Computed values

Compound	Space group	Case	Functional	Remark	Zero-phonon line (ZPL) for electron capture at q = +1 [eV]	Relaxation energy for electron capture in charge state +1 [eV]	Average phonon energy for electron capture in charge state +1 [meV]	S (Huang–Rhys, lower bound) for e⁻ capture at q = +1	Classical electron capture barrier for charge state +1 [eV]	Emission maximum assuming radiative electron capture by a center of charge +1 [eV]
BeSnAsP	I212121	O on P's site	r2SCAN with HSE06 band edges	further charges may be stable	1.20	0.36	28	12.6	0.49	0.84